r2SCAN+D3(BJ) run on BiTeF [P3m1], +1.6% uniaxial strain along [11-20], other dimensions held finished: min. optical phonon freq. at Γ (imag. as negative) = 61.85 cm^-1